DFT results

Hf3Ni4Bi4 intermetallic [I-42m, no. 121], electron self-trapping by r2SCAN (remark: no self-trapped carrier was found) → EST 0.00 eV
Be4Te3Se [P-4m2, no. 115], hole self-trapping by r2SCAN (remark: no self-trapped carrier was found) → EST 0.00 eV
mullite-type Al4Bi2O9, electron self-trapping by r2SCAN → EST 0.15 eV, energy level below the conduction band minimum 1.18 eV, structural distortion energy ΔE_dist 1.03 eV
gamma-Sr2GeSe4, hole self-trapping by r2SCAN+rVV10 → EST 0.14 eV, level position above the VBM 0.66 eV, structural distortion energy ΔE_dist 0.52 eV
C16H6O8Pb2 [C2/m, no. 12], hole self-trapping by r2SCAN+rVV10 (remark: no self-trapped carrier was found) → EST 0.00 eV
lithium praseodymium oxide (LiPrO2) [P2_1/c, no. 14], hole self-trapping by r2SCAN → EST 0.27 eV, level position above the VBM 1.16 eV, structural distortion energy ΔE_dist 0.89 eV, barrier height for site-to-site hopping 0.13 eV
BiSiSe3 [R-3], self-trapped hole by r2SCAN+rVV10 (remark: no self-trapped carrier was found) → EST 0.00 eV
Ba6SrZr(BO3)6 [R-3], self-trapped electron by r2SCAN → EST 1.08 eV, energy level below the conduction band minimum 2.34 eV, structural distortion energy ΔE_dist 1.26 eV